Crystal  Symmetry  System  Functional  Remark  Result
tetragonal Pb₂ZrO₂Se₂  #139  +1% uniaxial strain along [110]  SOGGA  -  atomic volume 20 Å³ per atom
AuCd-type MoPt  -  +0.5% uniaxial strain along [100]  HSE06 hybrid DFT  -  theoretical band gap Eg 0.0 eV
Fe6PtPdNi2  P4mm  -  HSE06 hybrid DFT  -  theoretical band gap Eg 0.0 eV
PbI₂  -  isolated sheet, -0.5% biaxial strain in its plane  DFT (PBEsol)  -  IP 6.3 eV
orthorhombic WZrSe₄  #35  -  GFN1-xTB (tight binding)  doubtful: it relaxed to a cell whose proportions differ from the given one's by over 8%  near-Fermi-level density of states (DOS, window half-width ≈ 0.2 eV) 0.504 states/eV per atom
trigonal In₃AlN₃Sb  #156  -  DFT (PBEsol)  -  formation energy -0.2 eV atom⁻¹
rhombohedral In₂Al₅P₆As  #160  +0.75% biaxial strain in the (11-20) plane  DFT (PBEsol)  -  hole conductivity effective mass (directional harmonic mean) 0.320 m0; energy relative to the unstrained structure 1.182 meV atom⁻¹; mean in-plane normal stress in the tension-positive convention 1.157 GPa
tetragonal RuCuZn₂  #123  -  rMS-RPBEl  -  near-Fermi-level density of states (DOS, window half-width ≈ 0.4 eV) 0.594 states/eV per atom
hexagonal ScMnSnN  #187  -  MACE-MPA-0 (machine-learned potential)  without LO-TO splitting  highest-frequency Γ mode without LO–TO splitting 401 cm⁻¹
cubic Sc₃FeIn  #221  -  r2SCAN meta-GGA  -  Poisson's ratio from the Hill-averaged bulk and shear moduli 0.333; longitudinal wave speed cL in a polycrystal 4.771 km s⁻¹; transverse elastic wave velocity in the polycrystal 2.386 km s⁻¹; elastic Debye temperature θD 283.8 K
tetragonal TiNb₂Mn₃  #123  +3.6% uniaxial strain along [001], other dimensions held  DFT (PBEsol)  doubtful: the average over energy may be far from the value at the Fermi level itself, and can even change the other way  near-Fermi-level density of states (DOS, window half-width ≈ 0.2 eV) 0.781 states/eV per atom
tetragonal Co₂NiAl  #123  -  HSEsol  without LO-TO splitting  highest-frequency Γ mode without LO–TO splitting 348 cm⁻¹
orthorhombic InAlPSb  #17  -  optPBE-vdW  -  transverse elastic wave velocity in the polycrystal 2.554 km s⁻¹; elastic Debye temperature θD 277.9 K
rhombohedral Pb₄SnS₃Te₂  #160  -  optB88-vdW  doubtful: it includes the strain energy of another functional's geometry  formation energy -0.6 eV atom⁻¹
ZrScFe7  Cm  -  v2-sregTM  -  magnetic moment 1.6 μ_B/atom
orthorhombic AgSbTe₂  #65  -  r2SCAN meta-GGA  -  near-Fermi-level density of states (DOS, window half-width ≈ 0.2 eV) 0.393 states/eV per atom; ⟨vF⟩ 7.939 10⁵ m/s